DFT results

Zr2S [P63/mmc] (at 5 GPa) was studied in GGA-PBEsol, where its average volume per atom equals 19 Å³/atom.

chalcopyrite CdSnAs2 [I-42d] (+1% uniaxial strain along [100]) was studied in MACE-MPA-0 (machine-learned potential), where its average volume per atom equals 29 Å³/atom.

AuAg8 [I4/mmm] was studied in r²SCAN, where its average volume per atom equals 17 Å³/atom.

Within r²SCAN, YPd2Bi [P4/mmm] (P4/mmm order with 33% unlike pairs) is found to have an average volume per atom of 21 Å³/atom.

Mg3MoN4 [Pmn21] (-0.75% biaxial strain in the (010) plane) was studied in SevenNet-0 (machine-learned potential), where its average volume per atom equals 13 Å³/atom.

Within GGA-PBEsol, GdMoO4 [I41/amd] is found to have an average volume per atom of 15 Å³/atom.

Within SevenNet-0 (machine-learned potential), LaCu3O4 [Pm-3n] is found to have an average volume per atom of 12 Å³/atom.

Within rev-vdW-DF2, W2MoS4Te2 [Cm] is found to have an average volume per atom of 20 Å³/atom.

Within r²SCAN, Pt2Ge [P63/mmc] is found to have an average volume per atom of 16 Å³/atom.

Within GGA-PBEsol, Pt2NiAl3 [P4/mmm] is found to have an average volume per atom of 13 Å³/atom.

In3AuAl2Sb6 [Pmm2] was studied in GGA-PBEsol, where its average volume per atom equals 32 Å³/atom.

wurtsalt ZnZrN2 [P3m1] was studied in PET-MAD-S 1.6 (machine-learned potential), where its average volume per atom equals 12 Å³/atom.